First-principles data

DFT-PBEsol run on Nb1 O4 V1 in P2₁ finished: total magnetic moment per atom = 0.3 Bohr magnetons per atom